Simulation summary

Q: What does r²SCAN+rVV10 give for a ferroelectric Pca2_1 HfO2(001) film sandwiched between Mo(110) electrodes under short-circuit conditions (8 cation planes thick, bcc Mo strained to fit the film, abrupt single-domain model, polarization counted from cubic fluorite, with 1/2 O removed and 1/2 N added for each outermost cation at its top interface, polarized toward the top interface, at the interface that the polarization points away from) (remark: not checked against measurements)?
A: The density of atomic contacts across the interface between film-side O and electrode-side Mo is 19.1 per nm², the minimum distance between O in the film and Mo in the electrode is 2.07 Å, the average O–Mo contact length (O in the film, Mo in the electrode) is 2.19 Å, the density of atomic contacts across the interface between film-side Hf and electrode-side Mo is 28.0 per nm², the minimum distance between Hf in the film and Mo in the electrode is 2.91 Å and the average Hf–Mo contact length (Hf in the film, Mo in the electrode) is 3.42 Å.